{"compound": "Ni2TiAl", "space_group": "Fm-3m", "method": "BLYP", "mean atomic volume [Å³/atom]": 13}
{"compound": "Li2In2GeS6", "space_group": "Cc", "method": "B3LYP", "theoretical band-gap energy [eV]": 3.4, "measured": "band gap = 3.45 eV"}